When a surface N atom (bonded to 2 Si, and to Hf of the adsorbate; level with the adsorbate-free surface's top heavy atom) beside reacted Hf(NMe2)4 (split into C6H17HfN3 (on N and Si), H (on N) and C2H6N (on Si)) on bare β-Si3N4(10-10) (coverage 0.76 per nm²) is calculated with r2SCAN on r2SCAN+rVV10 geometries (remark: other products may be lower), the Bader charge on N in the ground state is -2.09 e and the q_Bader(N) with the core hole (hole charge included) is -1.61 e.